| Crystal | Space group | Theory | Rigidity modulus [GPa] | Tensile modulus [GPa] | Poisson's coefficient ν | ρ_calc [g/cm^3] | Inverse volume compressibility [GPa] | Universal elastic anisotropy index | observed |
|---|---|---|---|---|---|---|---|---|---|
| Ta4ZnC2P | P-6m2 | r²SCAN | 136 | 334 | 0.23 | 12.6 | 207 | 0.13 | - |
| Ca₄AuZn | P4/mmm | r²SCAN | 16.2 | 41.0 | 0.27 | 3.92 | 29.4 | 0.08 | - |
| La₂RuCuC | P4/mmm | r²SCAN | 36.3 | 96.7 | 0.33 | 6.95 | 91.8 | 5.3 | - |
| La₂MgRh₄Ga₃ | P4̄m2 | r²SCAN | 28.2 | 78.2 | 0.39 | 8.02 | 115 | 0.46 | - |
| Ga2TeSeS | Cc | r2SCAN+rVV10 | 20.0 | 50.2 | 0.26 | 4.86 | 30.7 | 0.96 | - |
| SrSnV2O8 | C2/c | r²SCAN | 33.6 | 85.4 | 0.27 | 4.07 | 55.9 | 0.97 | - |
| ThCr2Si2-type TlCo2Se2 | I4/mmm | r²SCAN | 22.5 | 58.0 | 0.29 | 7.61 | 44.4 | 0.40 | - |
| ScZrZn₆ | Amm2 | r²SCAN | 28.9 | 79.2 | 0.37 | 6.84 | 100 | 3.5 | - |
| NiSn(SO₄)₂ | C2/m | r2SCAN+U | 33.8 | 86.3 | 0.28 | 4.00 | 56.2 | 0.85 | - |
| Hf₈Rh₃Ag | P4/mmm | r²SCAN | 61.5 | 162 | 0.31 | 13.4 | 145 | 0.28 | - |
| Ag₂InGaSe₄ | I4̄ | r2SCAN+rVV10 | 13.4 | 37.3 | 0.39 | 5.71 | 56.0 | 0.72 | - |
| trimagnesium diarsenide (Mg₃As₂) | Ia3̄ | r²SCAN | 30.8 | 77.8 | 0.26 | 3.13 | 54.5 | 0.28 | density = 3.148 g/cm³ (Mn2O3 type) |
| CuInZrTe₃ | P2₁/m | r2SCAN+rVV10 | 12.7 | 33.7 | 0.33 | 6.40 | 32.2 | 5.6 | - |
| La6Sb5As | C2/m | r2SCAN+rVV10 | 34.8 | 87.2 | 0.25 | 6.19 | 59.0 | 1.3 | - |
| CaLaCo₄As₄ | P4/mmm | r²SCAN | 53.0 | 134 | 0.26 | 7.07 | 91.1 | 1.4 | - |
| Ca₃Au₇Ge₄ | Imm2 | r²SCAN | 23.4 | 64.7 | 0.38 | 10.6 | 89.0 | 1.1 | - |